[DFT-LDA] AlAs2Ga in Cm, no. 8, +2% biaxial strain in the (001) plane, other dimensions held: electron band mass = 0.05 m0
[GFN1-xTB (tight binding)] C5Si4Sn in R3m, no. 160, +6.75% shear strain between [1-100] and [0001]: computed min. direct gap = 2.393 eV
[LAK] wurtzite CdSe in P63mc, -3% uniaxial strain along [0001]: computed min. direct gap = 1.275 eV [expt.: unstrained CdSe (α, P63mc): band gap = 1.74 eV (298 K)]
[GGA-PBEsol] B2Co3Lu in P6/mmm, no. 191: mass density = 10.05 g/cc, mean NN distance = 2.182 Å, unit-cell edge length a = 4.882 Å, c-axis lattice parameter = 2.989 Å, avg. NN distance at the Co site (4 neighbors) = 2.054 Å [expt.: a = 4.959, c = 3.035 Å (298 K)]